Computed values

transition-state theory on HSE06-D3(BJ)//r2SCAN+rVV10 run on methylated amorphous SiO2 with 2.8 × 10¹⁴ Si-CH3/cm² and 1.4 × 10¹⁴ OH/cm² (SiOCH model), reaction O-[C4H12NSi]* + Ru(acac)3 → O-Ru(acac)2* + [C4H12NSi]acac (Ru(acac)3 = tris(acetylacetonato)ruthenium) at a full inhibitor layer of bis(dimethylamino)dimethylsilane (bound by SiMe2(NMe2)2 + H* → SiC4H12N* + C2H7N; 0.7 per nm²), 10 Pa gas pressure, 1.45 nm² cell (remark: not checked against measurements; a higher saddle may lie on the way; crowded by its periodic images; one patch of a glass that a learned potential made; the slab may have a lower form; with estimated vibrations) finished: common logarithm of the net per-site reaction rate in s⁻¹ at 150 °C, competition from other reactions ignored = -38.2, common logarithm of the net per-site reaction rate in s⁻¹ at 250 °C, competition from other reactions ignored = -31.9, common logarithm of the net per-site reaction rate in s⁻¹ at 350 °C, competition from other reactions ignored = -27.5
transition-state theory on r2SCAN+rVV10 run on amorphous TiO2 with 4.1 OH/nm², reaction O-H* + MoCl5 → O-MoCl4* + HCl at a full inhibitor layer of bis(dimethylamino)dimethylsilane (bound by SiMe2(NMe2)2 + H* → SiC4H12N* + C2H7N; 2.0 per nm²), 10 Pa gas pressure, 1.46 nm² cell (remark: not checked against measurements; one patch of a glass that a learned potential made; the adsorbed precursor is ionized, so this holds only at about one per cell; with estimated vibrations) finished: common logarithm of the net per-site reaction rate in s⁻¹ at 250 °C, competition from other reactions ignored = 3.1, common logarithm of the net per-site reaction rate in s⁻¹ at 400 °C, competition from other reactions ignored = 2.4, common logarithm of the net per-site reaction rate in s⁻¹ at 550 °C, competition from other reactions ignored = 1.9